DFT results

| compound | space group | case | theory | remark | result |
|---|---|---|---|---|---|
| orthorhombic ordered HgS0.2Te0.8 | Imm2 | - | PBEsol | - | bulk modulus 44 GPa |
| cubic HfRuIrAl | F-43m | - | PET-OMAD-S (machine-learned potential) | without LO-TO splitting | highest zone-center phonon frequency 286 cm-1 |
| cubic CuGaC4N4 | P-43m | [111] axis strained by +1.5%, remaining dimensions unchanged | PBEsol | - | energy relative to the unstrained cell 0.912 meV/atom; uniaxial stress, positive in tension 1.003 GPa |
| monoclinic VNi5 | C2/m | [001] axis strained by +1.5%, remaining dimensions unchanged | r2SCAN | - | mean distance to the nearest neighbour 2.455 Å; shortest distance from Ni to its first shell of neighbours 2.454 Å; longest distance from Ni to its first shell of neighbours 2.528 Å |
| Ga4Al3NAs6 | R3m | - | PET-MAD-S 1.6 (machine-learned potential) | - | volume 21.0 Å³/atom |
| GaAlO3 | P21/m | - | optB88-vdW | - | volume 11.2 Å³/atom |
| trigonal ordered Mg0.5Cd0.5S0.5Se0.5 | P3m1 | - | PBEsol | - | hole mass (harmonic mean over directions) 0.497 m_e |
| cubic In4Sb3Bi | P-43m | - | PBEsol+D3 | without LO-TO splitting | highest zone-center phonon frequency 179 cm-1 |